Calculated properties

formula; case; theory; remark; result
freestanding (100)-oriented tetragonal HfO2 (P42/nmc) thin film with a thickness of 8 cation layers; Miller indices referred to a 3.6 × 3.6 × 5.2 Å cell, under +3% biaxial strain, clean surfaces; r2SCAN+rVV10; "not checked against measurements; the film left that phase as it relaxed, and what it became depends on the search"; "effective coordination number in cation layer 1 (counted from the surface, mean of both faces) 5.4; effective coordination number in cation layer 2 (counted from the surface, mean of both faces) 6.2; effective coordination number in cation layer 3 (counted from the surface, mean of both faces) 6.0; effective coordination number in cation layer 4 (counted from the surface, mean of both faces) 6.1"
free-standing (011) slab of polar orthorhombic (Pca21) ZrO2 with 8 cation layers; polar axis along c, 1 H2O adsorbed on each surface and 1 H⁺ transferred from the positive to the negative surface per 38 Å² cell; r2SCAN+rVV10; not checked against measurements; "effective coordination number in cation layer 1 (counted from the polarization's positive face) 5.6; effective coordination number in cation layer 2 (counted from the polarization's positive face) 6.5; effective coordination number in cation layer 3 (counted from the polarization's positive face) 6.8; effective coordination number in cation layer 4 (counted from the polarization's positive face) 6.7; effective coordination number in cation layer 5 (counted from the polarization's positive face) 6.7; effective coordination number in cation layer 6 (counted from the polarization's positive face) 6.7"
free-standing (001) slab of monoclinic (P21/c) Hf0.5Zr0.5O2 with 6 cation layers; alternating planes of hafnium and zirconium, uptake of 1 HCl per 27 Å² cell on each face; r2SCAN+rVV10; "not checked against measurements; sensitive to the arrangement of H"; "effective coordination number in cation layer 1 (counted from the face with the higher vacuum level) 5.5; effective coordination number in cation layer 2 (counted from the face with the higher vacuum level) 6.7; effective coordination number in cation layer 3 (counted from the face with the higher vacuum level) 6.7; effective coordination number in cation layer 4 (counted from the face with the higher vacuum level) 6.7; effective coordination number in cation layer 5 (counted from the face with the higher vacuum level) 6.7; effective coordination number in cation layer 6 (counted from the face with the higher vacuum level) 5.5"